Calculations on Sc₂ZrAs₂S₂ (space group Pmmm, no. 47) (-3% biaxial strain in the (010) plane) with PBEsol yield a near-Fermi-level density of states (DOS, window half-width ≈ 0.2 eV) of 0.374 states/eV per atom, a strain-induced change in total energy of 33.12 meV per atom and an average in-plane stress (tensile positive) of -9.151 GPa. With LDA, we obtain for Ru2Co4InAl (space group R-3m) (on the lattice of Fe2Co4InAl) a near-Fermi-level density of states (DOS, window half-width ≈ 0.2 eV) of 1.128 states/eV per atom, a spin polarisation in the vicinity of the Fermi level of -40.42 % and a max. atomic spin moment m_s of 1.340 μB.